Simulation summary

1. slab model of the monoclinic HfO2 (-111) surface (P21/c, free-standing, 5 cation layers), HF adsorbed on both faces, 1 per 44 Å² on each: one-shot HSE06 on r2SCAN+rVV10 orbitals and geometries (remark: this method missed its lab check; sensitive to the arrangement of H; the k-mesh can miss a band edge) ionisation energy (from the bulk band edge, mean of both faces) 7.62 eV